- tantalum molybdenum nitride (TaMoN2) (space group P-3m1), neutral v_N defect (site 2 of 2), calculated in a cell of 32 atoms: r²SCAN mean density of states in a window of roughly ±0.4 eV centred on E_F 0.423 states/eV per atom